Simulation summary

Within r²SCAN, the (11-20) surface of LaPt4CuGa2 (space group R-3m) (8.5 Å film) is found to have an average nearest-neighbor distance ⟨dNN⟩ of 2.598 angstrom, a height difference between the highest and lowest nuclei in the film of 6.573 angstrom and a minimum interatomic distance of 2.486 angstrom. A (10-10) slab of trigonal Ga3N2P (space group P31m) (10.2 Å film) was studied in r²SCAN, where its average nearest-neighbor distance ⟨dNN⟩ equals 1.987 angstrom, its height difference between the highest and lowest nuclei in the film equals 9.618 angstrom and its minimum interatomic distance equals 1.857 angstrom. Within GGA-PBEsol, a (110) slab of orthorhombic Ir3CoSi2 (space group Pmc21) (3.5 Å film) is found to have an average nearest-neighbor distance ⟨dNN⟩ of 2.338 angstrom, a height difference between the highest and lowest nuclei in the film of 2.356 angstrom and a minimum interatomic distance of 2.292 angstrom. Within GGA-PBEsol, a (110) slab of tetragonal MnFe2PdNi2 (space group P4mm) (3.7 Å film) is found to have an average nearest-neighbor distance ⟨dNN⟩ of 2.422 angstrom, a height difference between the highest and lowest nuclei in the film of 2.083 angstrom and a minimum interatomic distance of 2.349 angstrom. Within HSE, a (11-20) slab of trigonal UBi2O6 (space group P-3m1) (3.9 Å film) is found to have an average nearest-neighbor distance ⟨dNN⟩ of 2.088 angstrom, a height difference between the highest and lowest nuclei in the film of 2.446 angstrom and a minimum interatomic distance of 1.995 angstrom. Within r²SCAN, the (11-20) surface of LaLuO3 (space group P3m1) (7.5 Å film) is found to have an average nearest-neighbor distance ⟨dNN⟩ of 2.190 angstrom, a height difference between the highest and lowest nuclei in the film of 6.001 angstrom and a minimum interatomic distance of 2.117 angstrom. A (100)-cut slab of Rh4NiZn (about 13 Å thick (on the ordered crystal's own axes), with Fe for the outermost Ni) was studied in GGA-PBEsol, where its average nearest-neighbor distance ⟨dNN⟩ equals 2.591 angstrom, its thickness between the outermost atoms equals 11.19 angstrom and its nearest-neighbor distance between a substituted site and the rest of the film equals 2.588 angstrom. A (110) slab of tetragonal MgIn2Ga (space group I-4m2) (4.4 Å film) was studied in r²SCAN, where its average nearest-neighbor distance ⟨dNN⟩ equals 2.998 angstrom, its height difference between the highest and lowest nuclei in the film equals 2.830 angstrom and its minimum interatomic distance equals 2.954 angstrom. A (001) slab of monoclinic Ti5MnIr6 (space group P2/m) (6.6 Å film) was studied in GGA-PBEsol (remark: not the ground state), where its average nearest-neighbor distance ⟨dNN⟩ equals 2.582 angstrom, its height difference between the highest and lowest nuclei in the film equals 4.579 angstrom and its minimum interatomic distance equals 2.503 angstrom. A (001) slab of B-Ta2O5 (8.1 Å film) was studied in HSE, where its average nearest-neighbor distance ⟨dNN⟩ equals 1.837 angstrom, its height difference between the highest and lowest nuclei in the film equals 9.181 angstrom and its minimum interatomic distance equals 1.727 angstrom. A (110)-cut slab of Sc2PdCu2 (about 12 Å thick (on the ordered crystal's own axes), with Ag for the outermost Cu) was studied in GGA-PBEsol, where its average nearest-neighbor distance ⟨dNN⟩ equals 2.691 angstrom, its thickness between the outermost atoms equals 9.515 angstrom and its nearest-neighbor distance between a substituted site and the rest of the film equals 2.731 angstrom. Within r²SCAN, a (100) slab of monoclinic V6Mo (space group C2/m) (17.8 Å film) is found to have an average nearest-neighbor distance ⟨dNN⟩ of 2.504 angstrom, a height difference between the highest and lowest nuclei in the film of 16.50 angstrom and a minimum interatomic distance of 2.273 angstrom. Within HSE, the (100) surface of NaIO3 (space group Pnma) (9.6 Å film) is found to have an average nearest-neighbor distance ⟨dNN⟩ of 1.916 angstrom, a height difference between the highest and lowest nuclei in the film of 8.473 angstrom and a minimum interatomic distance of 1.793 angstrom. A (0001) slab of rhombohedral TaW2Mo2 (space group R-3m) (13.7 Å film) was studied in r²SCAN, where its average nearest-neighbor distance ⟨dNN⟩ equals 2.646 angstrom, its height difference between the highest and lowest nuclei in the film equals 12.31 angstrom and its minimum interatomic distance equals 2.498 angstrom. The (001) surface of Rb2CdO2 (space group Pbcn) (9.4 Å film) was studied in r²SCAN, where its average nearest-neighbor distance ⟨dNN⟩ equals 2.367 angstrom, its height difference between the highest and lowest nuclei in the film equals 8.825 angstrom and its minimum interatomic distance equals 2.029 angstrom. Within r²SCAN, a (010) slab of monoclinic Ba2SrReO6 (space group C2/m) (8.9 Å film) is found to have an average nearest-neighbor distance ⟨dNN⟩ of 2.117 angstrom, a height difference between the highest and lowest nuclei in the film of 8.338 angstrom and a minimum interatomic distance of 1.791 angstrom. A (001)-cut slab of LaAlGe2 (about 7 Å thick (on the ordered crystal's own axes), with Cu for the outermost Al) was studied in GGA-PBEsol, where its average nearest-neighbor distance ⟨dNN⟩ equals 2.612 angstrom, its thickness between the outermost atoms equals 4.647 angstrom and its nearest-neighbor distance between a substituted site and the rest of the film equals 2.366 angstrom. The (010) surface of Sc3CoCu2 (space group Cmmm) (20.2 Å film) was studied in GGA-PBEsol, where its average nearest-neighbor distance ⟨dNN⟩ equals 2.656 angstrom, its height difference between the highest and lowest nuclei in the film equals 17.70 angstrom and its minimum interatomic distance equals 2.563 angstrom. A (001) slab of orthorhombic Rh2B (space group Pnnm) (7.9 Å film) was studied in r²SCAN, where its average nearest-neighbor distance ⟨dNN⟩ equals 2.061 angstrom, its height difference between the highest and lowest nuclei in the film equals 6.285 angstrom and its minimum interatomic distance equals 2.038 angstrom. Within HSE, a (010) slab of beta-NaGaO2 (7.2 Å film) is found to have an average nearest-neighbor distance ⟨dNN⟩ of 1.899 angstrom, a height difference between the highest and lowest nuclei in the film of 5.892 angstrom and a minimum interatomic distance of 1.727 angstrom. A (110) slab of cubic MgTaRuIr (space group F-43m) (6.6 Å film) was studied in r²SCAN, where its average nearest-neighbor distance ⟨dNN⟩ equals 2.628 angstrom, its height difference between the highest and lowest nuclei in the film equals 5.393 angstrom and its minimum interatomic distance equals 2.596 angstrom. Within r²SCAN, the (11-20) surface of V2CoNi2Si4 (space group P3m1) (3.8 Å film) is found to have an average nearest-neighbor distance ⟨dNN⟩ of 2.291 angstrom, a height difference between the highest and lowest nuclei in the film of 2.133 angstrom and a minimum interatomic distance of 2.230 angstrom. Within r²SCAN+D3(BJ), a 2D sheet of tetragonal V2S (space group P4/nmm) (2 layers) is found to have an average nearest-neighbor distance ⟨dNN⟩ of 2.406 angstrom, a thickness between the outermost atoms of 15.21 angstrom and an average spacing between neighboring layers of 8.867 angstrom. Within HSE, a (001) slab of monoclinic VNbO4 (space group P2/c) (7.5 Å film) is found to have an average nearest-neighbor distance ⟨dNN⟩ of 1.896 angstrom, a height difference between the highest and lowest nuclei in the film of 6.622 angstrom and a minimum interatomic distance of 1.812 angstrom.